First-principles data

compound & symmetry & theory & remark & result \\
\hline
SrTl2O2 & R-3m & rev-vdW-DF2 & doubtful: it relaxed to a cell whose proportions differ from the given one's by over 8% & G$_H$ 19.42 GPa; polycrystalline Young's modulus (Hill) 49.44 GPa; ν$_{VRH}$ 0.273 \\
BaMg2Zn2Ge2 & R-3m & PET-OMat-S (machine-learned potential) & - & G$_H$ 22.33 GPa; polycrystalline Young's modulus (Hill) 56.54 GPa; elastic stiffness coefficient c$_{11}$ 65.91 GPa; elastic stiffness coefficient c$_{12}$ 32.81 GPa; elastic stiffness coefficient c$_{13}$ 18.21 GPa; elastic stiffness coefficient c$_{33}$ 93.12 GPa \\